* Mg15Si (P-6m2), neutral Mg vacancy (site 5 of 5), 48-atom cell: r2SCAN DOS near E<sub>F</sub> (about ±0.4 eV) 0.369 states/eV per atom
* Y<sub>4</sub>Ir<sub>2</sub>Pd (C2/m): r²SCAN-L DOS near E<sub>F</sub> (about ±0.4 eV) 0.528 states/eV per atom